Calculated properties

With r2SCAN+rVV10, we obtain for ZnF2(110) with a NiB(010) overlayer a minimum atom–atom distance between film and substrate of 2.07 angstrom and an interface dipole barrier of -0.143 eV.
Calculations on the interface between Al and InAs(110) with r2SCAN yield an interfacial energy of 0.651 J m⁻².
Calculations on PtRe on amorphous Al2O3 with r2SCAN (remark: a learned potential made the glass; this method failed a lab check: effective work function on HfO₂) yield an EWF of 4.88 eV.
Calculations on NdS2(100) with an AgCl(100) overlayer with r2SCAN+rVV10 yield a work of separation per unit area of 1.05 J m⁻², a minimum atom–atom distance between film and substrate of 2.50 angstrom and an interface dipole barrier of -0.0833 eV.
Calculations on V(100) with a TiAlN2(001) [rock salt (100)] overlayer with r2SCAN+rVV10 yield a work of separation per unit area of 5.33 J m⁻², a minimum atom–atom distance between film and substrate of 2.06 angstrom and a Φ(TiAlN2) − Φ(V) of -2.15 eV.
With r2SCAN+rVV10 with HSE06 band edges, we obtain for the LiCl(100)/CaSO4(010) heterojunction a band offset VBM(LiCl) − VBM(CaSO4) of 0.857 eV and a band offset CBM(LiCl) − CBM(CaSO4) of 0.533 eV.
With r2SCAN, we obtain for beta-NaFeO2-type cadmium germanium nitride an E_form of -0.1 eV/atom.
With r2SCAN+rVV10, we obtain for CaO(100) with a WSe2(0001) overlayer a work of separation per unit area of 0.389 J m⁻², a minimum atom–atom distance between film and substrate of 3.22 angstrom and an interface dipole barrier of 0.258 eV.